First-principles data

The reaction SiH3Cl(g) → SiH3* + Cl* (dissociative adsorption) at two top atoms that surface each other across a trough (bare Si and bare Si) on H-terminated Si(110) except at the reaction site (1.25 nm² surface cell) was studied in transition-state theory on rev-vdW-DF2//r2SCAN+rVV10 (remark: r2SCAN+rVV10 missed its lab check on barriers), where its decadic logarithm of the rate per available site in 1/s, from the gas phase over the barrier, at 1 Torr and 400 °C equals 2.4, its decadic logarithm of the rate per available site in 1/s, from the gas phase over the barrier, at 1 Torr and 600 °C equals 2.6, its decadic logarithm of the rate per available site in 1/s, from the gas phase over the barrier, at 1 Torr and 800 °C equals 2.7, its decadic logarithm of the rate per available site in 1/s, from the gas phase over the barrier, at 1 Torr and 1000 °C equals 2.8, its log10 of the surface reaction rate constant in s⁻¹, starting from the adsorbed state, at 400 °C equals 10.6 and its log10 of the surface reaction rate constant in s⁻¹, starting from the adsorbed state, at 600 °C equals 10.9. The ligand transfer F* + SiCl4 → Cl* + SiFCl3, which hands Cl to a top Si atom (originally bonded to 3 O and 1 F) on amorphous SiO2 (4.1 F nm⁻²) (1.45 nm² surface cell) was studied in transition-state theory on ωB97M-V//r2SCAN+rVV10 with a CCSD(T) cluster correction (remark: r2SCAN+rVV10 missed its lab check on barriers; one patch of a glass that a learned potential made), where its log10 of the rate in s⁻¹ at which a free site reacts over the barrier with the gas at 1 Torr, 150 °C equals -21.2, its log10 of the rate in s⁻¹ at which a free site reacts over the barrier with the gas at 1 Torr, 250 °C equals -17.0, its log10 of the rate in s⁻¹ at which a free site reacts over the barrier with the gas at 1 Torr, 350 °C equals -14.1, its log10 of the surface reaction rate constant in s⁻¹ at 150 °C, from the adsorbed state equals -16.1, its log10 of the surface reaction rate constant in s⁻¹ at 250 °C, from the adsorbed state equals -10.8 and its log10 of the surface reaction rate constant in s⁻¹ at 350 °C, from the adsorbed state equals -7.1.